Simulation summary

indium gallium phosphide (InGa6P7) (I-4m2) by PET-MAD-S 1.6 (machine-learned potential) => formation energy per atom -0.5 eV per atom
zirconium tin sulfide (ZrSn2S6) (R-3), on the lattice of ZrSn2Se6 by sX-LDA => calculated minimum direct band gap 1.224 eV
CsBaSrO6I (R3) by PBEsol => calculated band gap 2.4 eV
NaLi3Zn2Ge2Se8 (P1) by PBEsol => hole eff. mass (directional harmonic avg.) 0.542 m_e, Voigt–Reuss–Hill shear modulus 13.31 GPa, Young's modulus (Voigt–Reuss–Hill average) 35.44 GPa, maximum phonon frequency at Γ (simulation cell) 361.8 cm^-1, Poisson's ratio (Hill) 0.331, aggregate compressional wave velocity VP 3.577 km/s